Compound & Symmetry & System & Functional & Remark & Result \\
\hline
α-Al₂O₃ & R3̄c, rhombohedral & pair made of a gallium dopant on an aluminum site and an yttrium dopant on an aluminum site, charge -1, spin 1/2, about C1 symmetry, nucleus: O with 3 Al at 1.83 to 1.97 Å and 1 Ga at 1.88 Å, 1.88 Å from the atom with the most spin & PBEsol on HSE06 geometries & this charge is never the stable one & a_iso(¹⁷O) -68.3 MHz; ¹⁷O anisotropic HFCC A_aniso (A∥ = A_iso + 2A_aniso) -6.02 MHz; ¹⁷O quadrupole coupling constant 2.28 MHz; local spin population from Voronoi analysis 0.040 electrons \\
β-Ga₂O₃ & - & pair made of a calcium dopant on a gallium site and a tin dopant on a gallium site, charge +1, spin 1/2, on the Ga site with 6 O at a mean 2.00 Å and the Ga site with 6 O at a mean 2.00 Å, about C1 symmetry, nucleus: O with 3 Ga at 1.86 to 1.95 Å, 2.76 Å from the atom with the most spin & r²SCAN on HSE06 geometries & in a test radical the isotropic part was over 25% off the all-electron value & a_iso(¹⁷O) -10.2 MHz; ¹⁷O anisotropic HFCC A_aniso (A∥ = A_iso + 2A_aniso) -10.6 MHz \\
m-HfO₂ & - & pair made of an aluminum dopant on a hafnium site and a sulfur dopant on an oxygen site, charge 0, spin 1/2, on the O site with 3 Hf at a mean 2.08 Å, about C1 symmetry, nucleus: O with 3 Hf at 2.09 to 2.12 Å, 3.04 Å from the atom with the most spin & r²SCAN on HSE06 geometries & this charge is never the stable one; in a test radical the isotropic part was over 25% off the all-electron value & a_iso(¹⁷O) -6.02 MHz; ¹⁷O anisotropic HFCC A_aniso (A∥ = A_iso + 2A_aniso) -3.48 MHz \\
MgO & - & titanium dopant on a magnesium site, charge +1, spin 1/2, about D4h symmetry, nucleus: O with 1 Ti at 2.01 Å and 5 Mg at 2.14 to 2.21 Å, 2.01 Å from the atom with the most spin, mean of 2 alike & r²SCAN on HSE06 geometries & in a test radical the isotropic part was over 25% off the all-electron value & a_iso(¹⁷O) 2.82 MHz; ¹⁷O anisotropic HFCC A_aniso (A∥ = A_iso + 2A_aniso) -0.21 MHz \\
HfZrO₄ & Pc, monoclinic & tantalum dopant on a hafnium site, polar orthorhombic phase, Hf and Zr in alternate (001) planes, charge -2, spin 1/2, about C1 symmetry, nucleus: O with 1 Hf at 2.06 Å, 2 Zr at 2.07 to 2.51 Å and 1 Ta at 2.10 Å, 2.1 Å from the atom with the most spin & hybrid DFT (HSE06) & this charge is never the stable one & a_iso(¹⁷O) 0.09 MHz; ¹⁷O anisotropic HFCC A_aniso (A∥ = A_iso + 2A_aniso) -4.54 MHz; ¹⁷O quadrupole coupling constant -1.32 MHz; nuclear quadrupole coupling asymmetry η 0.67; local spin population from Voronoi analysis 0.052 electrons; PAW-sphere p spin population of the atom 0.010 electrons \\
monoclinic ZrO2 & P21/c & Ir on Zr's site, charge 0, spin 1/2, about C1 symmetry, nucleus: O with 1 Ir at 2.07 Å and 3 Zr at 2.19 to 2.32 Å, 2.07 Å from the atom with the most spin & hybrid DFT (HSE06) & - & a_iso(¹⁷O) -10.8 MHz; ¹⁷O anisotropic HFCC A_aniso (A∥ = A_iso + 2A_aniso) -8.56 MHz; ¹⁷O quadrupole coupling constant -4.24 MHz; nuclear quadrupole coupling asymmetry η 0.33; local spin population from Voronoi analysis 0.048 electrons; integrated s spin density inside the atomic PAW sphere 0.001 electrons \\
alpha-quartz SiO2 & P3221 & Ga on Si's site next to interstitial K, charge +1, spin 1/2, about C1 symmetry, nucleus: O with 1 Si at 1.62 Å, 1 Ga at 1.81 Å and 1 K at 2.77 Å, 2.47 Å from the atom with the most spin & r²SCAN on HSE06 geometries & HSE06, which gave the structure, may spread the hole too far; in a test radical the isotropic part was over 25% off the all-electron value & a_iso(¹⁷O) -35.8 MHz; ¹⁷O anisotropic HFCC A_aniso (A∥ = A_iso + 2A_aniso) -41.2 MHz \\
ZnO & - & osmium dopant on a zinc site, charge +1, spin 3/2, about Cs symmetry, nucleus: O with 3 Zn at 1.95 to 2.07 Å and 1 Os at 1.96 Å, 1.96 Å from the atom with the most spin, mean of 2 alike & DD-PBE0 on HSE06 geometries & the ground state is unsure & a_iso(¹⁷O) -10.4 MHz; ¹⁷O anisotropic HFCC A_aniso (A∥ = A_iso + 2A_aniso) 3.84 MHz; local spin population from Voronoi analysis 0.191 electrons \\
rutile GeO2 & P42/mnm & Os on Ge's site, charge 0, spin 1, about D2h symmetry, nucleus: O with 2 Ge at 1.86 to 1.89 Å and 1 Os at 1.97 Å, 1.97 Å from the atom with the most spin, mean of 4 alike & DD-PBE0 on HSE06 geometries & - & a_iso(¹⁷O) -2.99 MHz; ¹⁷O anisotropic HFCC A_aniso (A∥ = A_iso + 2A_aniso) -6.76 MHz; ¹⁷O quadrupole coupling constant 6.66 MHz; local spin population from Voronoi analysis 0.079 electrons \\
rutile TiO₂ & - & tungsten dopant on a titanium site, charge 0, spin 1, about Cs symmetry, nucleus: O with 2 Ti at 1.95 to 2.00 Å and 1 W at 1.99 Å, 4.6 Å from the atom with the most spin, mean of 2 alike & hybrid DFT (HSE06) & - & a_iso(¹⁷O) 1.54 MHz; ¹⁷O anisotropic HFCC A_aniso (A∥ = A_iso + 2A_aniso) -3.13 MHz; local spin population from Voronoi analysis 0.044 electrons; PAW-sphere p spin population of the atom 0.011 electrons \\